DFT results

Calculations on the (110) facet of YVO$_2$(SeO$_3$)$_2$ (Aem2) (terminated by O over O and O) with r2SCAN yield a calculated E$_g$,surf of 1.47 eV.

Calculations on the (103) surface of Ni4Ir3 (I4/mmm) (ending in Ni over Ni and Ir) with r2SCAN yield a site-projected magnetic moment of the outermost Ni atoms of 0.94 μB and a site-projected magnetic moment of the outermost Ir atoms of 0.50 μB.

With r2SCAN+rVV10 with HSE06 band edges, we obtain for substitutional Ni on the Si site in ordered SiSe$_{0.5}$S$_{1.5}$ (Cm) (growth conditions most conducive to defect formation) a formation energy (charge +1, Fermi level at VBM) of 2.30 eV, a formation energy (charge 0, Fermi level at VBM) of 2.45 eV, a formation energy (charge -1, Fermi level at VBM) of 3.94 eV and a formation energy (charge -2, Fermi level at VBM) of 6.63 eV.

Calculations on the (010) facet of arsenopyrite-type RhSb$_2$ (terminated by Sb over Rh) with r2SCAN yield a WF of 4.7 eV.

With r2SCAN with HSE06 band edges, we obtain for a Mo antisite on the Bi site in Bi$_{10}$Mo$_3$O$_{24}$ (C2) (Wyckoff position 4c at (0.24, 0.48, 0.81), growth conditions giving the defect its lowest formation energy) (remark: From another starting structure this defect rearranged the whole cell, so a lower form exists, its energies are upper limits, and its levels may be wrong) a formation energy (charge +3, Fermi level at VBM) of -5.71 eV, a formation energy (charge +2, Fermi level at VBM) of -3.12 eV, a formation energy (charge +1, Fermi level at VBM) of -0.02 eV, a formation energy (charge 0, Fermi level at VBM) of 2.48 eV, a formation energy (charge -1, Fermi level at VBM) of 5.69 eV and a formation energy (charge -2, Fermi level at VBM) of 9.12 eV.

With HSE06, we obtain for a complex of substitutional La on the Hf site and substitutional C on the O site in monoclinic HfO$_2$ a metastable (+4/+3) thermodynamic transition level above the valence band edge of 1.53 eV, a metastable (+4/+3) thermodynamic transition level below the conduction band edge of 4.16 eV, a metastable (+2/+1) thermodynamic transition level above the valence band edge of 3.12 eV, a metastable (+2/+1) thermodynamic transition level below the conduction band edge of 2.57 eV, a metastable (+1/0) thermodynamic transition level above the valence band edge of 3.00 eV and a metastable (+1/0) thermodynamic transition level below the conduction band edge of 2.69 eV.

With r2SCAN, we obtain for the (110) surface of V3Sn (Pm-3n) (ending in 2 V over V and, on the other side, ending in 2 Sn over 2 V) a mean specific surface energy of 2.19 J m⁻² and a tensile surface stress averaged over both faces and all in-plane directions of 2.3 N/m.

Calculations on interstitial H in ordered Cd$_{0.2}$Zn$_{0.8}$S (P3m1) with HSE06 yield a (+1/-1) thermodynamic transition level above the valence band edge of 1.71 eV and a (+1/-1) thermodynamic transition level below the conduction band edge of 0.85 eV.